First-principles data

Compound & Symmetry & Theory & Result & measured \\
\hline
PbTi3O7 & P2_1/m & HSE06 & computed minimum direct energy gap 3.79 eV; mass per unit volume 5.77 g/cc; energy relative to competing phases -3 meV atom⁻¹ & density = 5790 kg/m³, or 5.79 g/cm³ (monoclinic) \\
ordered Cs2SnBr1.5Cl4.5 & Cm & r²SCAN & magnetic moment 0.0 μB/atom & - \\